crystal & space group & case & functional & remark & result \\
\hline
RbTlS & C2/m & (110) surface, 4.2 Å film & r²SCAN & - & electron affinity 1.99 eV \\
AsRhS & Pca2_1, #29 & - & PBEsol+DMFT & - & largest lasting moment of a d shell in the paramagnet 0.035 μB; largest instantaneous moment of a d shell 1.178 μB \\
C5HfTa3W & I4mm, #107 & (110) face, 4.5 Å thin film & HSE & - & computed band gap 0.00 eV \\
Ta8Zn & - & film, in (110) orientation,, thickness ≈ 14 Å & GGA-PBEsol & - & lattice constant a 3.381 Å; lattice constant b 13.57 Å; mean distance to the nearest neighbour 2.760 Å; height between the outermost atoms 11.18 Å \\
AsMgPd2 & Pnma, #62 & (001) face, 8.4 Å thin film & r²SCAN & - & work function 4.56 eV \\
Bi2O10Se3 & C2/c, #15 & Sb incorporated on the Se sublattice (3-fold site), substituted fraction x = 1/6 & HSE & doubtful: two programs disagree under PBEsol & computed widest gap near the Fermi level 2.000 eV \\
Ca3Pt4Ga4 & I-42m & Al substituting for Ga, 1 in 12 & r²SCAN & - & substitution energy -0.30 eV \\
CrPt5 & Cmmm, #65 & (010) face, 11.7 Å thin film & PBEsol+DMFT & - & largest lasting moment of a d shell in the paramagnet 3.321 μB; largest instantaneous moment of a d shell 3.601 μB \\